DFT results

Q: What does r²SCAN+D3(BJ)-ATM give for Pt-site vanadium in fluorite-type PtIn2 (1 of 8 replaced)?
A: The DOS near EF (about ±0.4 eV) is 0.415 states/eV per atom, the spin polarization ratio near the Fermi energy is -0.72 %, the total spin moment per cell is 2.752 Bohr magnetons and the largest local spin magnetic moment μ_spin is 2.596 Bohr magnetons.

Q: What does r2SCAN give for the point defect Nb(S) (site 1 of 2) in Bi2S3O12 in #15 (1 of 6 replaced)?
A: The ⟨dNN⟩ (dopant site, 4-fold coordination) is 1.838 Å and the change in cell volume per atom is 14.64 %.

Task: estimate the PET-OMAD-S (machine-learned potential) result for the point defect Ge(P) (site 2 of 4) in InAl7P4As4 in #6 (1 of 16 replaced).
Answer: substitution energy 1.86 eV

Q: What does OFR2 give for Ti3Cu4Al in #25?
A: The DOS near EF (about ±0.4 eV) is 0.668 states/eV per atom.

Task: estimate the PBEsol result for the (100) surface of LaPd5Al2 in I4/mmm (10.4 Å film).
Answer: surface energy 1.53 J/m2

Task: estimate the HSE06 result for the point defect Pd(Rh) (site 2 of 2) in RhSi2 in #12 (1 of 12 replaced) (remark: doubtful).
Answer: DOS near EF (about ±0.4 eV) 0.184 states/eV per atom

Task: estimate the r²SCAN+D3(BJ) result for Zr2NbAg (110) in #123 (slab thickness = 7.2 Å).
Answer: work function Φ 4.12 eV

Task: estimate the r2SCAN result for the point defect V(Co) (q = 0) in MgLa2CoC in #123 (30-site supercell).
Answer: DOS near EF (about ±0.4 eV) 0.693 states/eV per atom

Task: estimate the rMS-RPBEl result for Hf4S (001) in #13 (slab thickness = 11.4 Å).
Answer: DOS near EF (about ±0.2 eV) 0.988 states/eV per atom

Task: estimate the r2SCAN result for F substituting for O (2-fold site) in CaP2O4H4 in C2/c (1 in 16).
Answer: total spin moment per cell 1 Bohr magnetons and largest local spin magnetic moment μ_spin 0.103 Bohr magnetons

Q: What does HSE06 give for the point defect Se(Sn) (q = 0) (next to 2 S and 2 Se) in a sheet of Sn3Se3S (28-site supercell) (remark: doubtful)?
A: The ionization potential is 5.32 eV.

Task: estimate the PET-OMat-S (machine-learned potential) result for W substituting for Ga in rock-salt GaN in Fm-3m (1 in 16).
Answer: substitution energy 1.80 eV

Task: estimate the r2SCAN result for Fe2Bi3SbF16 in Cm (remark: doubtful).
Answer: directional harmonic mean hole mass ⟨1/mh*⟩⁻¹ 8.837 mₑ

Q: What does vdW-DF2 give for Zr3Al2 (100) in #136 (slab thickness = 3.8 Å)?
A: The work function Φ is 4.11 eV.

Task: estimate the MS-B86bl result for Ta6RhNi in #200.
Answer: DOS near EF (about ±0.4 eV) 0.735 states/eV per atom

Task: estimate the r2SCAN result for Ti2N2O in Cmc21.
Answer: a 10.04 Å, b-axis length 6.013 Å, lattice parameter c 5.418 Å, mass density 2.837 g cm⁻³, average distance from each atom to its closest neighbor 1.847 Å and mean nearest-neighbour (NN) distance of oxygen for a coordination number of 2 1.813 Å